Computed values

With DFT-HSE06, we obtain for MgAl2Se2S2 (space group R-3m) a theoretical minimum direct energy gap of 3.24 eV. Calculations on NiZr12Sn3O32 (space group I-42m) with DFT-r2SCAN yield a volume of 11.2 A^3/atom.